* Au4InSn in R3: PET-OMat-S (machine-learned potential) (remark: without LO-TO splitting) highest zone-center phonon 170 cm⁻¹